With r²SCAN+D3(BJ), we obtain for Hf2PtSe4Te2 [Cm] an average distance from Se to its 3 nearest neighbors of 2.613 Å.
With HSE06+D3, we obtain for monoclinic As4Br4S3Se [#8] an average distance from Se to its 3 nearest neighbors of 2.575 Å and an average distance from S to its 3 nearest neighbors of 2.486 Å.
With r²SCAN+rVV10, we obtain for SnGe3Se3Te [Pm] an average distance from Se to its 3 nearest neighbors of 2.604 Å.
Calculations on monoclinic Au6Fr2SSe3 [#8] with PBEsol yield an average distance from Se to its 3 nearest neighbors of 2.440 Å and an average distance from S to its 3 nearest neighbors of 2.323 Å.
With r²SCAN+rVV10, we obtain for WNbS2TeSe [Pm] an average distance from Se to its 3 nearest neighbors of 2.570 Å and an average distance from Te to its 3 nearest neighbors of 2.758 Å.
With r²SCAN+D3(BJ), we obtain for monoclinic SSe5Sn4 [#10] an average distance from Se to its 3 nearest neighbors of 2.762 Å and an average distance from S to its 3 nearest neighbors of 2.847 Å.
Calculations on monoclinic Pb3SeTe5Zn3 [#8] with rVV10 yield an average distance from Se to its 3 nearest neighbors of 2.444 Å and an average distance from Te to its 3 nearest neighbors of 2.869 Å.